{"compound": "nickel palladium silicide NiPd₂Si₃", "space_group": "Pnma, orthorhombic", "system": "(111)-oriented surface, treated as non-magnetic", "method": "r²SCAN", "work function [eV]": 4.62}
{"compound": "MoGaAl intermetallic", "space_group": "I4₁/amd, tetragonal", "system": "(116)-oriented surface", "method": "r²SCAN", "work function [eV]": 4.48}